formula	space group	method	distance to the next valence band [eV]
GaAsO$_{4}$ (gallium arsenate)	No. 20	r2SCAN	0.00
Cs$_{3}$P$_{2}$Cl$_{9}$	No. 164	r²SCAN+rVV10	1.47
GaAl$_{2}$As$_{3}$	No. 9	r2SCAN	0.00
C$_{13}$H$_{17}$BrN$_{2}$O	No. 4	r²SCAN+rVV10	0.00
CaBr$_{2}$·2H$_{2}$O	No. 12	r²SCAN+rVV10	0.21
Na(C2H5O2N)(NO3)	Cc	r2SCAN	0.11
Li2PbSnSeS3	Cm	r2SCAN	0.19
C10H15N3O2	P2/c	r²SCAN+rVV10	0.22
Ba$_{7}$Ti$_{2}$Ta$_{4}$O$_{21}$	No. 166	r2SCAN	0.04
Rb2BaZn2Se4	C2/m	r²SCAN+rVV10	0.13
RbPbScCl6	P-31c	r²SCAN+rVV10	0.00
Ca4MgSe5	R-3m	r²SCAN+rVV10	0.00
Cs$_{2}$Ag$_{2}$ZrSe$_{4}$	No. 21	r²SCAN+rVV10	0.09
CsAgCdF$_{6}$	No. 74	r2SCAN	0.28
C5H4N4O	P21/c	r²SCAN+rVV10	0.00
Hf$_{3}$Pt$_{3}$Sb$_{4}$	No. 220	r2SCAN	0.00